Calculated properties

compound	space group	case	functional	remark	result
the gas-phase ligand exchange WH3Br2 + SiH4 → WH4Br + SiH3Br	-	-	PBE0-D3(BJ)//ωB97X-D3(BJ)	not checked against measurements; the saddle lies below the separated products; strong spin-orbit coupling is left out	enthalpy of the doublet transition state relative to the separated reactants at 298 K 43.9 kJ mol⁻¹
zinc-blende SiGe	F-43m	interstitial Co, an ordered alloy, charge 0, spin 3/2, about Td symmetry, nucleus: Si with 4 Ge at 2.40 Å, 9.9 Å from the atom with the most spin, mean of 12 alike	r²SCAN on HSE06 geometries	-	integrated spin magnetization in the atom's Voronoi volume 0.007 electrons
gallium nitride	-	Al replacing Ga paired with Li replacing Ga, charge -1, spin 1/2, about C1 symmetry, nucleus: Ga with 4 N at 1.93 to 1.96 Å, 1.94 Å from the atom with the most spin, the higher in isotropic coupling's size of 2 such	r²SCAN on HSE06 geometries	the isotropic part lacks core polarization; in a test radical the isotropic part was over 25% off the all-electron value	isotropic hyperfine parameter a(⁶⁹Ga) -92.3 MHz; Ga-69 dipolar hyperfine constant A$_{dip}$ (A∥ = A$_{iso}$ + 2A_dip) 0.90 MHz
Si(110) covered with hydrogen except at the reacting site	-	band of the Si-H stretch of SiH bonded to three Si (4 modes per cell) beside the reacting site before the step GaCl3(g) → GaCl2* + Cl* (at two bonded surface atoms (bare Si and bare Si)), simulation cell of 1.3 nm²	rev-vdW-DF2	-	intensity-weighted ⟨ν̃_harm⟩ 2068 1/cm
the gas-phase ligand exchange GeCl3CH2CH3 + Zn(C2H5)2 → GeCl2(CH2CH3)2 + Zn(C2H5)Cl	-	-	CCSD(T)//ωB97X-D3(BJ)	not checked against measurements	ΔH$_{rxn}$ at 298 K -102.8 kJ mol⁻¹
gaseous NbF5(PMe3)⁺	-	doublet, in loosely held pieces, cation of: pentafluoro(trimethylphosphine)niobium	ωB97X-D3(BJ)	-	ZPVE 3.421 eV
pristine monoclinic ZrO$_{2}$(001)	-	etch step (*Cl)3(*O)(*OH)ZrCl → the surface without it + ZrCl4(g) (ZrCl4 leaving; once the site has reacted with 4 HCl), in-plane cell area of 1.07 nm²	r²SCAN+rVV10	not checked against measurements; the surface is metastable, as it has a lower form	energy of reaction to form the isolated products 2.65 eV
OsAl	Pm$\bar{3}$m, cubic	vacancy-mediated migration of Si, starting from Si_Os + V_Os, lowest-energy pair with Si moved to the Al site	r2SCAN	-	Bader charge on Si in the most stable configuration 0.91 e; Si magnetic moment in the lowest-energy configuration 0 μ_B; relaxation volume in the lowest-energy state 0.9 Å^3; shortest Si–Os interatomic distance in the most stable configuration 2.41 Å; shortest Si–Al interatomic distance in the most stable configuration 2.86 Å
HCOOH(a) → HCO(a) + OH(a) on Ir(111) precovered with 3.9 × 10¹⁴ CO/cm²	-	A = 1.03 nm²	rev-vdW-DF2	this method missed its lab check on clean surfaces' barriers; any barrier to entering the layer is left out	energy of the activated complex relative to the reactant in the gas phase -0.20 eV
C at an interstitial site near the interface between (0001)-oriented 4H-SiC and its Al$_{2}$O$_{3}$ overlayer	-	1.1 Å into the amorphous Al2O3 from interface 1, the Si face, (0001), of 4H-SiC against Al2O3, bonded to 1 Al + 2 O at charge +2, bonded to 3 Al + 1 O at charge -2, Fermi level at the VBM of 4H-SiC, against graphite	r2SCAN	one site in one model; not checked against measurements	formation energy, charge state +2 2.29 eV
magnesium oxide	-	Nb replacing Mg, net charge +3 e	HSE06 (partly with r²SCAN force constants) + T-matrix	not checked against measurements; the defect's scattering is probably a little low; a charged defect's resonance can depend on the cell's size	minimum resonant phonon-scattering frequency, sharp or broad, from the phase shifts δ(ω) 5.1 THz
single Al adatom at an A-type step on Al(111) with 50% Mg in the edge row, at every other site	-	-	r²SCAN+rVV10	this method missed its lab check on metal adatoms; the added element's arrangement is assumed; one such structure, met by chance	adsorption energy from the free atom, once it has entered or rearranged the surface -3.591 eV
hydroxylated (101) face of α-cristobalite SiO$_{2}$ with 4.9 OH nm⁻² present as single silanols	-	band of the O-H stretch of hydrogen-bonded OH bonded to Si (one mode per cell) at the reacting site before the step O-Hf(OMe)3* + H2S → O-Hf(OMe)2(SH)* + MeOH (earlier: Hf(OMe)4 monomer binds at O-H and loses OMe as MeOH), simulation cell of 1.6 nm²	PBEsol	not checked against measurements; rough, from few k-points	I$_{IR}$ per cell (in-plane, x + y) 1300 km/mol
hydroxyl-terminated α-Al$_{2}$O$_{3}$(0001) (15.3 μ-OH/nm²)	-	band of the O-H stretch of hydrogen-bonded OH bonded to two Al (2 modes per cell) at the reacting site before the step O-H* + (O)2HfCl2* → (O)3HfCl* + HCl (earlier: HfCl4 binds at O-H and loses Cl as HCl, then the grafted group loses Cl as HCl to another O-H), simulation cell of 1.4 nm²	PBEsol	not checked against measurements	per-cell infrared absorption intensity for light polarized normal to the surface 130 km/mol
HfF$_{3}$* on Hf/N-terminated HfN(100)	-	-	r²SCAN+rVV10//rev-vdW-DF2	the same calculation in rev-vdW-DF2 missed its lab check	E$_{ads}$ (negative if bound) -4.19 eV; reaction energy of formation from solid hafnium, gaseous HF and gaseous H$_{2}$ -7.53 eV
a-InGaZnO (In:Ga:Zn = 1:3:6)	-	Zn atom (bonded to 4 O; 3.97 Å from the defect) at an O vacancy holding one H (charge -1; as H on metal; the missing O was bonded to 1 Ga and 3 Zn; nearest metals Zn at 1.5 Å, Ga at 1.7 Å, Zn at 2.0 Å, Zn at 2.3 Å and Ga at 3.4 Å)	r2SCAN	not checked against measurements; a learned potential made the glass; metals trap two of the electrons, and in HSE06 such forms are almost never as stable as charge +1; without the cell's charged background, about 0.2 eV higher per unit of positive charge; with the core hole its sign may differ	Zn 1s XPS binding energy shift (initial-state approximation) referenced to the mean of all Zn sites in the defect-free film 0.20 eV; Zn 1s binding energy shift in the initial-state approximation, relative to the same atom without the defect -0.03 eV
wet-etch step in which aqueous OH⁻ breaks the Ge-Si bond of the SiGe cluster model Ge(SiH$_{3}$)(OH)$_{2}$-SiH$_{3}$	-	1 M etchant, 4 more waters treated explicitly, associative channel	r²SCAN-D4/SMD//B3LYP-D4	this method missed its lab check; the change with temperature is unreliable; ωB97M-V's barriers for Ge and SiGe are far above those from measured etch rates	log10 of the reaction rate per bond in 1/s from the Eyring equation at 80 °C with 1 M etchant 0.5
2H-molybdenum diselenide	P6$_{3}$/mmc, hexagonal	Li replacing Mo	DD-RSH-CAM	-	r$_{min}$(Li–Se), charge state q = 0 2.54 Å; distance of the Li atom from the lattice site, charge 0 0.15 Å; r$_{min}$(Li–Se), charge state q = -1 2.56 Å; distance of the Li atom from the lattice site, charge -1 0.07 Å; r$_{min}$(Li–Se), charge state q = -2 2.56 Å; distance of the Li atom from the lattice site, charge -2 0.05 Å
an O vacancy with added F near the interface of orthorhombic Hf0.5Zr0.5O2(100) on amorphous SiO2	-	5.7 Å into the amorphous SiO2 from interface 1	HSE06	one site in one model; not checked against measurements	energy released on binding a free F atom, with the defect in charge state 0 both before and after 4.48 eV; binding energy (positive if bound) relative to a free F atom (Fermi level at the CBM of orthorhombic Hf0.5Zr0.5O2) 4.85 eV
a shorted capacitor of polar (Pca21) Hf0.5Zr0.5O2 (001) between Ti-ended TiN(111) electrodes	-	8 cation planes thick, ordered alloy, rock-salt TiN strained to fit the film, abrupt single-domain model, polarization counted from cubic fluorite, polarized from bottom to top, with one added H atom between cation planes 4 and 5 from the bottom, one per 79 Å², neutral cell, planes counted from the interface that the polarization points away from	r²SCAN+rVV10	not checked against measurements; the film became distorted at an interface	mean net Bader charge on the cations of cation layer 7 2.53 e; mean net Bader charge on the cations of cation layer 8 1.94 e
a-In-Zn-O (cation ratio In:Zn = 1:5)	-	Zn atom (bonded to 4 O; 2.35 Å from the defect) at interstitial H (charge -1; as a hydroxyl; nearest metals Zn at 2.4 Å, Zn at 2.4 Å, Zn at 2.4 Å, Zn at 2.6 Å and Zn at 2.7 Å)	r2SCAN	not checked against measurements; a learned potential made the glass; metals trap two of the electrons, and in HSE06 such forms are almost never as stable as charge +1; includes a lasting rearrangement of the glass; without the cell's charged background, about 0.2 eV higher per unit of positive charge; with the core hole its sign may differ	Zn 1s XPS binding energy shift (initial-state approximation) referenced to the mean of all Zn sites in the defect-free film 0.34 eV; Zn 1s binding energy shift in the initial-state approximation, relative to the same atom without the defect 0.45 eV
boron nitride	F$\bar{4}$3m, cubic	lattice B atom given an initial recoil energy, primary knock-on atom with 4 bonds to N, initial kinetic energy 74 eV, directed along [0.34 0.92 -1], 49° from head-on with a bonded neighbor, aimed 0.6 Å wide of the B atom 2.5 Å ahead, one 184-atom simulation at 0 K	HSE06 on r²SCAN geometries	not checked against measurements	maximum potential energy along the trajectory relative to the perfect crystal 56.44 eV
indium phosphide	F$\bar{4}$3m, cubic	As substituting for In at the P core of a 90° Shockley partial, Burgers vector 1/6⟨112⟩, line along ⟨110⟩, glide plane (111), core structure: glide set, with the double-period reconstruction, one defect per 16.7 Å of line	HSE06 on r²SCAN geometries	not checked against measurements	ground-state charge of the core-segregated defect with E$_{F}$ at the middle of the band gap 0.00 e; lowest-formation-energy charge state in the bulk crystal, E$_{F}$ at midgap 1 e; ε(0/-2) − E$_{VBM}$,bulk at the core 1.07 eV; charge transition level ε(+2/+1) in the bulk, relative to the VBM 0.63 eV; charge transition level ε(+1/0) in the bulk, relative to the VBM 0.91 eV
an extra Ir atom in amorphous Na2Si2O5	-	mean over cells' lowest sites	r²SCAN+rVV10 on r²SCAN geometries	not checked against measurements; a learned potential made the glass	trap level E$_{t}$ − E$_{v}$ (+2/+3) 0.56 eV; trap level E$_{t}$ − E$_{v}$ (+1/+2) 2.17 eV; trap level E$_{t}$ − E$_{v}$ (0/+1) 2.46 eV; trap level E$_{t}$ − E$_{v}$ (-1/0) 3.01 eV